First-principles data

(101)-oriented alpha-cristobalite SiO2 with a silanol number of 4.9 OH/nm2 (all single silanols), reaction O-SiHCl2* + OH → O-SiCl2* + H2O (hydrogen abstraction by a radical; following O-H* + SiHCl3 → O-SiHCl2* + HCl; the grafted Si is bonded to one O of the surface), 1.63 nm² surface cell by transition-state theory on rev-vdW-DF2//r2SCAN+rVV10 (remark: not checked against measurements; a higher saddle may lie on the way; depends by tenths of an eV on whether the radical is hydrogen-bonded; depends on whether the radical takes a hydrogen bond; the saddle covers only a later part of the step) -> log10 of the rate constant of crossing the barrier in s⁻¹ (from the start of the path, 100 °C) -1.4, log10 of the rate constant of crossing the barrier in s⁻¹ (from the start of the path, 200 °C) 1.4, log10 of the rate constant of crossing the barrier in s⁻¹ (from the start of the path, 300 °C) 3.2, log10 of the rate constant of crossing the barrier in s⁻¹ (from the start of the path, 400 °C) 4.4
Si(111):OH (one OH bound to each first-layer Si), etch step (*Si)3Si(OH) + HF(g) + H2O(g) → (*Si)3SiF + H2O(g) + H2O(g) (HF replacing OH, with H2O as the proton's relay), 1.15 nm² supercell by transition-state theory on HSE06-D3(BJ)//r2SCAN+rVV10 with a ωB97M-V cluster correction (remark: r2SCAN+rVV10 missed its lab check on barriers; a higher saddle may lie on the way; the products lie above the transition state) -> log10 of the rate constant of crossing the barrier in s⁻¹ (from the adsorbed state, 25 °C) -3.2, log10 of the rate constant of crossing the barrier in s⁻¹ (from the adsorbed state, 250 °C) 3.6, log10 of the rate constant of crossing the barrier in s⁻¹ (from the adsorbed state, 600 °C) 7.3
Ge(100)-(2×1), with one OH and one H on each dimer, and every OH on the same side of the row, reaction O-H* + Si2Cl6 → O-Si(SiCl3)Cl2* + HCl (first ligand exchange; SiCl3 = trichlorosilyl), 1.28 nm² cell by transition-state theory on ωB97M-V//r2SCAN+rVV10 with a CCSD(T) cluster correction (remark: r2SCAN+rVV10 missed its lab check on barriers; a barrierless path may exist; a lower path may exist) -> log10 of the rate constant of crossing the barrier in s⁻¹ (from the adsorbed state, 400 °C) 9.3
β-Si3N4(0001) terminated with 6.0 NH2/nm² and 6.0 NH/nm², etch step (*N)2(*NH)Si(NH2) + HF(g) + HF(g) → (*N)(*NH)SiF(NH2) + *NH + HF(g) (HF breaking the Si-N back bond (to *N), with a second HF as the proton's relay), surface unit cell of 1.50 nm² by transition-state theory on ωB97M-V//r2SCAN+rVV10 with a CCSD(T) cluster correction (remark: r2SCAN+rVV10 missed its lab check on barriers; a higher saddle may lie on the way; the products lie above the transition state; the saddle covers only a later part of the step; this method's largest rise lies between other states) -> log10 of the rate constant of crossing the barrier in s⁻¹ (from the adsorbed state, 25 °C) -17.5, log10 of the rate constant of crossing the barrier in s⁻¹ (from the adsorbed state, 250 °C) -4.6, log10 of the rate constant of crossing the barrier in s⁻¹ (from the adsorbed state, 600 °C) 2.3